{"formula": "gaseous InH3(NMe3)", "case": "name: trihydrido(trimethylamine)indium", "xc": "G0W0@ωB97X-D3(BJ)//ωB97X-D3(BJ)", "remark": "not checked against measurements", "binding energy of occupied level 2, counted from the highest, with levels of like energy grouped [eV]": 10.3, "binding energy of occupied level 3, counted from the highest, with levels of like energy grouped [eV]": 13.5, "binding energy of occupied level 4, counted from the highest, with levels of like energy grouped [eV]": 13.8, "binding energy of occupied level 5, counted from the highest, with levels of like energy grouped [eV]": 14.1, "binding energy of occupied level 6, counted from the highest, with levels of like energy grouped [eV]": 15.0, "binding energy of occupied level 7, counted from the highest, with levels of like energy grouped [eV]": 16.9}